dissociation of adsorbed N$_{2}$H$_{4}$ into adsorbed NH$_{2}$NH and H on I-precovered Mo(321) (6.3 I atoms per nm²), supercell area of 1.11 nm² by harmonic transition-state theory on r2SCAN+rVV10//rev-vdW-DF2 (remark: the same calculation in rev-vdW-DF2 missed its lab check on clean surfaces' barriers; the barrier may be too high, as the path starts above the reactants' lowest state; any barrier to entering the layer is left out) -> log10 of the reactive sticking coefficient at 300 °C, neglecting site blocking by the layer 0.0
the second intermediate in the aqueous cleavage of the Ti-O bond of TiF3-OSi(OH)3 (a cluster model of a silicate of Ti) by HF, 3 further explicit waters, etchant at 1 mol/L, a path on which the metal first binds the new group; at this point: with the bond whole and a new group other than water on the metal by ωB97M-V/SMD//B3LYP-D4 -> Wiberg bond index of the Ti–O bond to the leaving group 0.30, IAO charge on the central Ti atom 1.66 e, IAO partial charge of the leaving oxygen atom -0.87 e
low-cristobalite SiO$_{2}$(101) with surface fluorine at an areal density of 4.9 nm⁻², C atom (bonded to 3 H and N; one of 8 alike) of intact adsorbed Sn(NMe2)4, coverage = 0.61/nm2 by HSE06 ΔSCF on r2SCAN+rVV10 geometries (remark: its lab check passed, but had no case like this) -> BE(C 1s) relative to E$_{vac}$ of the surface prior to adsorption (single-line experimental calibration) 291.81 eV
zinc-blende ZnS (F-43m), vacancy of S next to interstitial H, charge -1, C2v symmetry by PBEsol at r2SCAN's lattice (remark: the cell may be too small) -> average H–Zn bond length (2 bonds of the defect H, 64-site supercell, single k-point) 1.714 angstrom
Si$_{2}$Cl$_{6}$* → SiCl$_{2}$SiCl$_{3}$* + Cl* on F-precovered, Si-terminated tetragonal MoSi$_{2}$(112) (12.1 F/nm²), supercell area of 1.24 nm² by harmonic transition-state theory on optB88-vdW//rev-vdW-DF2 (remark: the same calculation in rev-vdW-DF2 missed its lab check on clean surfaces' barriers; the surface itself rearranges; the layer rearranges into a higher form than its reference, and a lower one may exist; may include a further rebuilding of the surface; may be too fast, as any rise to the separated fragments isn't counted) -> log10 of the forward rate constant in s⁻¹ at 200 °C -37.1, log10 of the forward rate constant in s⁻¹ at 300 °C -28.7, log10 of the forward rate constant in s⁻¹ at 400 °C -22.7, log10 of the reactive sticking coefficient at 300 °C, neglecting site blocking by the layer -39.0
aqueous complexation of the [Ru(C$_{2}$H$_{4}$NO$_{2}$)$_{2}$(H$_{2}$O)$_{2}$]⁺ cation by the C$_{2}$H$_{4}$NO$_{2}$⁻ anion to produce [Ru(C$_{2}$H$_{4}$NO$_{2}$)$_{3}$] + 2 H$_{2}$O, ligand, in any protonation state: glycinate by ωB97M-V/SMD//B3LYP-D4 with no outer waters (remark: this method missed its lab check; the method's mean absolute error on like measurements is 9.3 log units) -> lg K for complex formation at 25 °C 19.2, Δ$_{r}$G° at 25 °C -109.6 kJ mol⁻¹
aminated monoclinic HfO$_{2}$(001) with 3.8 bridging NH$_{2}$ and 3.8 bridging OH per square nanometre, band of the scissor of NH2 bonded to two Hf (3 modes per cell) at the reacting site before the step N-H* + HfCl4 → N-HfCl3* + HCl, 1.1 nm² surface cell by r2SCAN+rVV10 (remark: such values missed their lab check in r2SCAN+rVV10) -> ω$_{harm}$ (intensity-weighted mean) 1561 1/cm, harmonic wavenumber ν̃ of the deuterated analogue (D instead of H) 1149 1/cm
Si(111) with a monolayer of hydrogen (one H bound to each top Si), reaction Si-H* + Ta(NMe2)5 → Si-Ta(NMe2)4* + HNMe2 (ligand exchange on a hydrogen-ended surface), cell area 1.15 nm² by r2SCAN+rVV10 (remark: its k-points omit Γ, so the gap may be too wide) -> pre-reaction HOMO level of the slab relative to E$_{vac}$ -5.05 eV, lowest unoccupied orbital energy of the unreacted slab on the vacuum scale -3.62 eV, slab HOMO energy vs. vacuum after reaction (any gas-phase product removed) -3.41 eV, lowest unoccupied energy level of the product slab with respect to vacuum, without any gaseous by-product -2.00 eV